Simulation summary

formula & system & functional & remark & result \\
\hline
interstitial O at the Σ3 (111)[1-10] symmetric tilt grain boundary in CsCl-type RuAl & 1.62 solute atoms per nm² & r²SCAN + Landauer transport & this method missed its lab check on pure metals' clean boundaries; may not be converged & solute contribution to the specific grain boundary resistance -0.3 fΩ m²; specific resistance 1.20 fΩ m²; R̄ 62.6 %; areal Landauer conductance 0.5198 ×10¹⁵ S/m² \\
interstitial O at the asymmetric 53° GB in hexagonal close-packed Ru with boundary planes (12 -10 -2 3)/(-4 -6 10 13) & number 1 of 161 candidate sites, most stable first, ranked by a machine-learned force field, solute areal density 0.77 nm⁻² & LAK + Landauer transport & the same calculation in r2SCAN missed its lab check on pure metals' clean boundaries & solute contribution to the specific grain boundary resistance 0.039 fΩ m²; specific resistance 0.834 fΩ m²; mean electron reflection probability for incidence from the (12 -10 -2 3) grain 53.5 %; mean electron reflection probability for incidence from the (-4 -6 10 13) grain 60.5 %; areal Landauer conductance 0.6831 ×10¹⁵ S/m² \\
CsCl-type NiAl bicrystal with Ta-for-Al substitution at its Σ5 (310)[001] symmetric tilt boundary & 1.29 at/nm² of solute & LAK + Landauer transport & the same calculation in r2SCAN missed its lab check on pure metals' clean boundaries; may not be converged & solute contribution to the specific grain boundary resistance 0.231 fΩ m²; specific resistance 0.826 fΩ m²; R̄ 45.2 %; areal Landauer conductance 0.5468 ×10¹⁵ S/m² \\
Mg at the symmetric Σ9 (221)[1$\bar{1}$0] tilt GB in Cu (fcc) & substituted for Cu, areal solute concentration 1.3 atoms/nm² & LAK + Landauer transport & the same calculation in r2SCAN missed its lab check on pure metals' clean boundaries; may not be converged & solute contribution to the specific grain boundary resistance -0.010 fΩ m²; specific resistance 0.244 fΩ m²; R̄ 21.8 %; areal Landauer conductance 0.8900 ×10¹⁵ S/m² \\
P at the Σ3(112)[1$\bar{1}$0] symmetric tilt GB in fcc Rh & interstitial segregant, 2.83 atoms/nm² of boundary & PBEsol + Landauer transport & the same calculation in r2SCAN missed its lab check on pure metals' clean boundaries; may not be converged & solute contribution to the specific grain boundary resistance -0.023 fΩ m²; specific resistance 0.362 fΩ m²; R̄ 45.4 %; areal Landauer conductance 1.254 ×10¹⁵ S/m² \\
Al substituting for Si at the Σ11 (113)[1-10] symmetric tilt grain boundary in fluorite CoSi2 & 1.07 solute atoms per nm² & r²SCAN + Landauer transport & this method missed its lab check on pure metals' clean boundaries; may not be converged & solute contribution to the specific grain boundary resistance -0.26 fΩ m²; specific resistance 1.73 fΩ m²; R̄ 58.1 %; areal Landauer conductance 0.3362 ×10¹⁵ S/m² \\
P at the Σ7(321)[$\bar{1}$11] symmetric tilt GB in bcc Mo & substituted for Mo, areal solute concentration 5.38 atoms/nm² & PBEsol + Landauer transport & the same calculation in r2SCAN missed its lab check on pure metals' clean boundaries; the solute changed the boundary's structure; may not be converged & solute contribution to the specific grain boundary resistance 0.276 fΩ m²; specific resistance 1.01 fΩ m²; R̄ 55.6 %; areal Landauer conductance 0.5476 ×10¹⁵ S/m² \\
C-doped Σ5 (210)[001] symmetric tilt grain boundary in fcc Ir & interstitial segregant, 1.21 atoms/nm² of boundary & r²SCAN + Landauer transport & this method missed its lab check on pure metals' clean boundaries; may not be converged & solute contribution to the specific grain boundary resistance 0.007 fΩ m²; specific resistance 0.462 fΩ m²; R̄ 48.7 %; areal Landauer conductance 1.053 ×10¹⁵ S/m² \\
L1_2-Al$_3$Sc Σ5(310)[001] STGB with interstitial C & 1.89 at/nm² of solute & PBEsol + Landauer transport & the same calculation in r2SCAN missed its lab check on pure metals' clean boundaries; may not be converged & solute contribution to the specific grain boundary resistance 0.44 fΩ m²; specific resistance 2.20 fΩ m²; R̄ 56.1 %; areal Landauer conductance 0.2554 ×10¹⁵ S/m² \\
F-decorated asymmetric Σ75 (3 $\bar{4}$ 0)/(2 $\bar{1}$1 10) grain boundary (52.2°) in bcc W & lowest-energy configuration found, 2.66 solute atoms/nm² & r²SCAN + Landauer transport & this method missed its lab check on pure metals' clean boundaries; the solute changed the boundary's structure & solute contribution to the specific grain boundary resistance 0.070 fΩ m²; specific resistance 1.70 fΩ m²; average probability that an electron coming from the (3 $\bar{4}$ 0) grain is reflected 57.9 %; average probability that an electron coming from the (2 $\bar{1}$1 10) grain is reflected 58.3 %; areal Landauer conductance 0.3421 ×10¹⁵ S/m² \\
S replacing Ti at the (101) twin boundary of C54-type TiSi$_2$ & 1.24 solute atoms per square nanometre, a-axis shortest, c-axis longest & r²SCAN + Landauer transport & this method missed its lab check on pure metals' clean boundaries; may not be converged & solute contribution to the specific grain boundary resistance 0.494 fΩ m²; specific resistance 1.48 fΩ m²; R̄ 48.7 %; areal Landauer conductance 0.3300 ×10¹⁵ S/m² \\
interstitial F at the (101)[010] symmetric tilt grain boundary in θ-CuAl2 & 4.34 solute atoms per nm² & r²SCAN + Landauer transport & this method missed its lab check on pure metals' clean boundaries; a lower structure of the clean boundary exists; the solute changed the boundary's structure; may not be converged & solute contribution to the specific grain boundary resistance 0.446 fΩ m²; specific resistance 1.11 fΩ m²; R̄ 52.1 %; areal Landauer conductance 0.4678 ×10¹⁵ S/m² \\